We ran HSE06 on Cs2PbMo2O8 (space group P-3m1) and found that its calculated energy band gap is 4.9 eV.